formula & space group & system & method & result & expt. \\
\hline
tetragonal Mo$_4$WRu$_3$ & P4/mmm & - & HSE06 & density of states within about 0.2 eV of the Fermi energy 0.871 states/eV per atom & - \\
hexagonal Ti$_4$SiC$_2$Sb & P-6m2 & - & PBEsol & density of states within about 0.2 eV of the Fermi energy 0.489 states/eV per atom & - \\
orthorhombic WMoRhCu & Pmmm & - & MS2 & density of states within about 0.2 eV of the Fermi energy 0.915 states/eV per atom; mean Fermi velocity ⟨v$_F$⟩ 3.635 10⁵ m/s & - \\
orthorhombic ScRhPdCu & Pmmm & - & HSE06 & density of states within about 0.2 eV of the Fermi energy 0.336 states/eV per atom; mean Fermi velocity ⟨v$_F$⟩ 6.500 10⁵ m/s & - \\
orthorhombic CaLaCu & Cmcm & - & BEEF-vdW & density of states within about 0.2 eV of the Fermi energy 1.201 states/eV per atom & - \\
L12 MnNi$_3$ & - & -1.6% (001) biaxial strain & optB88-vdW & density of states within about 0.2 eV of the Fermi energy 1.110 states/eV per atom; mean Fermi velocity ⟨v$_F$⟩ 2.402 10⁵ m/s; spin polarization around the Fermi energy 6.59 %; highest spin moment of any atom 3.128 μ_B; strain energy 4.478 meV atom⁻¹; mean in-plane stress (negative in compression) -4.213 GPa & unstrained MnNi3 (Pm-3m): ordered moment = 3.18 μB (powder, for Mn, ordered, W = 0.905, neutron diffraction) \\
IrO2 & P42/mnm & +1% uniaxial strain along [100] & LDA & density of states within about 0.2 eV of the Fermi energy 0.470 states/eV per atom; strain energy 0.266 meV atom⁻¹; longitudinal stress in uniaxial tension (+) or compression (−) 0.875 GPa & - \\
trigonal Ru$_2$TaNbN$_4$ & P3m1 & cell parameters taken from Ti$_2$TaNbN$_4$ & HSE06 & density of states within about 0.2 eV of the Fermi energy 0.344 states/eV per atom & - \\